We ran r2SCAN on monoclinic PbNb(PO$_{4}$)$_{2}$ (space group #12) and found that its distance to the convex hull is 36 meV/atom, its crystal binding energy relative to isolated atoms is 5.61 eV atom⁻¹, its theoretical density is 4.88 g/cm3 and its formation energy E$_{f}$ calculated with spin–orbit coupling (SOC) is -2.347 eV atom⁻¹.

When NH4CaBr3 (space group P21) is calculated with r2SCAN+rVV10, the effective mass of electrons in the layer plane is 0.38 m_e, the conduction-band density-of-states effective mass is 0.39 m_e, the N$_{C}$ (300 K) is 6.2e+18 cm^-3, the energy of the next conduction band above the lowest one is 0.23 eV, the hole mass is 2.6 m_e and the effective mass of holes within the layers is 2.1 m_e.

We ran r2SCAN on La3Ag4Zn4 (space group Immm) and found that its unscreened Drude ħω_p is 3.96 eV, its minimum unscreened ħω_p over polarizations is 3.72 eV, its energy of the lowest-lying plasmon is 10.88 eV, its localized surface plasmon resonance quality factor −ε$_{1}$/ε$_{2}$ at 633 nm is 0.84, its percentage of solar radiation absorbed by an opaque slab is 30 % and its daylight transmittance of a 10 nm film is 37 %.

When rhombohedral thallium yttrium oxide (TlY$_{3}$O$_{6}$) (space group #148) is calculated with r2SCAN, the 2p-projected electron count per O site in the occupied bands is 4.9 and the occupied O 2p band centre relative to the VBM is -1.67 eV.